Computed values

We ran r²SCAN on RuFeLa$_2$Si$_2$ (space group P$\bar{4}$m2, No. 115) and found that its V$_{zz}$ at the Ru nucleus is 4.08 ×10²¹ V/m², its η$_Q$(Ru) is 0.00, its Ru quadrupolar coupling constant C$_Q$ (absolute value) is 45.3 MHz, its position of the highest-frequency peak in the ruthenium NQR spectrum is 13.6 MHz, its V$_{zz}$ at the Si nucleus is -0.45 ×10²¹ V/m² and its η$_Q$(Si) is 0.43.
When Np$_3$Se$_4$ (space group I$\bar{4}$3d, No. 220) is calculated with r²SCAN, the d$_{NN}$(Np–Se) is 2.99 Å.
When In$_2$MgBa$_2$Sb$_4$ (space group C2/m, No. 12) is calculated with r²SCAN+rVV10, the 5p-projected electron count per Ba site in the occupied bands is 6.0, the occupied Ba 5p band centre relative to E$_F$ is -14.40 eV, the 5s-projected electron count per In site in the occupied bands is 1.3, the occupied In 5s band centre relative to E$_F$ is -6.03 eV, the 5p-projected electron count per In site in the occupied bands is 2.0 and the 5s-projected electron count per Sb site in the occupied bands is 1.7.
We ran r²SCAN on Au$_2$MgSb (space group P4/mmm, No. 123) and found that its reflectivity at 450 nm is 66 %, its reflectivity at 550 nm is 61 %, its reflectivity at 633 nm is 57 % and its reflectivity at 650 nm is 57 %.
We ran r²SCAN on ZnIr$_2$Zr$_3$ (space group P4/mmm, No. 123) and found that its Bader volume averaged over Zr sites is 13.8 Å³, its Bader volume averaged over Ir sites is 23.7 Å³ and its Bader volume averaged over Zn sites is 19.1 Å³.
When MnMgNaCl$_6$ (space group C2/c, No. 15) is calculated with r²SCAN+U, the calculated band gap is 0.7 eV.
We ran r²SCAN+U on PbPuO₄ (space group Pbcm) and found that its E$_{hull}$ is 112 meV per atom and its density is 9.59 g/cm^3.
We ran r²SCAN on Ag$_2$Ru$_2$La$_7$ (space group Cmmm, No. 65) and found that its worst-axis ρ$_{0λ}$ is 25.6 ×10⁻¹⁶ Ω m².